Calculated properties

Within r2SCAN meta-GGA, ScPd$_{4}$In$_{3}$ (I4/mmm, #139) is found to have a Drude plasma frequency of 5.48 eV, an RMS Fermi velocity of 7.75 ×10⁵ m/s, a ρλ of 13.2 ×10⁻¹⁶ Ω m², a minimum unscreened plasma frequency of 3.94 eV, a largest principal plasma frequency of 6.10 eV and a ρλ product along the best axis of 11.0 ×10⁻¹⁶ Ω m².
MgCoIn$_{4}$ (Pmma, #51) was studied in r2SCAN meta-GGA, where its Drude plasma frequency equals 3.62 eV, its RMS Fermi velocity equals 5.46 ×10⁵ m/s, its ρλ equals 22.8 ×10⁻¹⁶ Ω m², its minimum unscreened plasma frequency equals 3.00 eV, its largest principal plasma frequency equals 4.41 eV and its ρλ product along the best axis equals 15.4 ×10⁻¹⁶ Ω m².
MgHf2ZrN4 (Imma) was studied in r2SCAN meta-GGA, where its Drude plasma frequency equals 5.54 eV, its RMS Fermi velocity equals 7.85 ×10⁵ m/s, its ρλ equals 13.4 ×10⁻¹⁶ Ω m², its minimum unscreened plasma frequency equals 5.39 eV, its largest principal plasma frequency equals 5.64 eV and its ρλ product along the best axis equals 13.0 ×10⁻¹⁶ Ω m².
Within r2SCAN meta-GGA, Li$_{4}$AmAs$_{2}$ (R-3m, #166) is found to have a Drude plasma frequency of 1.49 eV, an RMS Fermi velocity of 3.17 ×10⁵ m/s, a ρλ of 75.4 ×10⁻¹⁶ Ω m², a minimum unscreened plasma frequency of 1.29 eV, a largest principal plasma frequency of 1.58 eV and a ρλ product along the best axis of 64.1 ×10⁻¹⁶ Ω m².
Within r2SCAN meta-GGA, V$_{2}$FeGa (F-43m, #216) is found to have a Drude plasma frequency of 1.50 eV, an RMS Fermi velocity of 3.13 ×10⁵ m/s, a ρλ of 69.3 ×10⁻¹⁶ Ω m² and a degree of transport spin polarisation of -24 %.
ScZnGaSi (Pmmm, #47) was studied in r2SCAN meta-GGA, where its Drude plasma frequency equals 6.75 eV, its RMS Fermi velocity equals 8.62 ×10⁵ m/s, its ρλ equals 10.0 ×10⁻¹⁶ Ω m², its minimum unscreened plasma frequency equals 6.47 eV, its largest principal plasma frequency equals 7.15 eV and its ρλ product along the best axis equals 8.97 ×10⁻¹⁶ Ω m².
Within r2SCAN meta-GGA, Y$_{6}$Ru$_{2}$Ga (Immm, #71) is found to have a Drude plasma frequency of 1.53 eV, an RMS Fermi velocity of 1.59 ×10⁵ m/s, a ρλ of 37.1 ×10⁻¹⁶ Ω m², a minimum unscreened plasma frequency of 1.46 eV, a largest principal plasma frequency of 1.60 eV and a ρλ product along the best axis of 33.8 ×10⁻¹⁶ Ω m².
Within r2SCAN meta-GGA, Rh$_{2}$FeAl (P4/mmm, #123) is found to have a Drude plasma frequency of 2.54 eV, an RMS Fermi velocity of 3.53 ×10⁵ m/s, a ρλ of 29.4 ×10⁻¹⁶ Ω m², a minimum unscreened plasma frequency of 1.85 eV, a largest principal plasma frequency of 2.83 eV and a ρλ product along the best axis of 24.6 ×10⁻¹⁶ Ω m².